Simulation summary

Compound & Case & Method & Remark & Result \\
\hline
(01$\bar{1}$2) InF$_{3}$ & reaction In* + 3 F* + 3 Hdmae(g) → In vacancy + In(dmae)3(g) + 3 HF(g) (dmae = 2-dimethylaminoethoxide) at a top In atom (originally bonded to 6 F), 1.17 nm^2 surface supercell & rev-vdW-DF2//r²SCAN+rVV10 & r2SCAN+rVV10 missed its lab check on which materials etch & overall energy of reaction per atom etched 3.56 eV \\
isolated slab with 6 metal-atom layers built from bulk antipolar Pbca HfO$_{2}$ in the (010) orientation & orientation given for a 10.0 × 5.2 × 5.0 Å bulk cell, each surface carrying 2 adsorbed HF per 50 Å² & PBEsol on r²SCAN+rVV10 geometries & not checked against measurements; the bare film is only metastable & adsorption energy per HF relative to the bare film (negative if favorable) -2.592 eV \\
gas-phase transition state of Ga(C$_{2}$H$_{5}$)$_{3}$ + SiH$_{3}$N(CH$_{3}$)$_{2}$ -> Ga(N(CH$_{3}$)$_{2}$)(C$_{2}$H$_{5}$)$_{2}$ + SiH$_{3}$CH$_{2}$CH$_{3}$ (ligand exchange) & singlet PES & ωB97X-D3(BJ) & - & Si-C distance (forming bond) 2.23 Å; Mayer bond order of the forming Si-C bond 0.57 \\
amorphous In-Zn-O with In:Zn = 2:1 & In atom (neighbours O at 2.11, 2.12, 2.13 and 2.25 Å; H at 1.82 Å; nearest metal Zn at 3.19 Å; 1.82 Å from the defect) at an O vacancy holding one H (charge +1; as H on metal; the missing O was bonded to 4 In; nearest metals In at 1.9 Å, In at 2.4 Å, In at 2.4 Å, In at 2.8 Å and Zn at 3.5 Å) & DFT-r2SCAN & not checked against measurements; a learned potential made the glass; without the cell's charged background, about 0.2 eV higher per unit of positive charge; with the core hole its sign may differ & ΔE$_{B}$(In 1s, initial state) with respect to the pristine-film In average 0.11 eV; initial-state contribution to the In 1s binding energy shift, referenced to the same atom with no defect present 0.36 eV \\